DFT results

formula & space group & method & remark & formation energy per atom [eV/atom] \\
\hline
InZnAu$_4$Ca & I-4m2 & SevenNet-l3i5 (machine-learned potential) & - & -0.5 \\
Pb$_5$SnS$_2$Se$_4$ & C2/m & DFT-PBEsol & - & -0.5 \\
Al3InSe8 & Cm & rVV10 & - & -0.5 \\
Mg$_2$BaP$_2$ & I4/mmm & DFT-PBEsol & - & -0.9 \\
AlBiO$_2$S & P4mm & DFT (LDA) & doubtful: it includes the strain energy of another functional's geometry & -2.0 \\
InFBrI & R3m & r2SCAN+rVV10 & doubtful: it includes the strain energy of another functional's geometry & -1.4 \\
NiInSb & F-43m & rev-vdW-DF2 & - & -0.1 \\
ordered Ta$_{0.5}$Nb$_{1.5}$Rh$_2$In & Amm2 & DFT-PBEsol & - & -0.4 \\
In2B2As3Sb & Cm & OFR2 & doubtful: it includes the strain energy of another functional's geometry & 0.1 \\
Ga3AlPSb3 & R3m & DFT-r2SCAN & - & -0.3 \\
InPOS$_3$ & P1 & DFT (LDA) & - & -0.9 \\
LiGaSe$_2$ (lithium gallium diselenide) & P3m1 & MS2 & - & -0.8 \\
Ir$_2$CaGe$_2$ & I4/mmm & DFT (LDA) & - & -0.7 \\
GaSc$_5$N$_6$ & P2/m & DFT-r2SCAN & - & -1.8 \\
Li2TlPO4 & I-42m & RPA@r2SCAN & - & -2.2 \\
Zn$_5$CaO$_6$ & P31m & DFT (LDA) & doubtful: it includes the strain energy of another functional's geometry & -2.0 \\